monoclinic In5Ga3Te2Se4S2 (Pm) | PBEsol+D3(BJ) (remark: doubtful: it includes the strain energy of another functional's geometry) | mixing energy relative to Ga4TeSe2S and In4TeSe2S in the P2/m structure: 8.665 meV atom⁻¹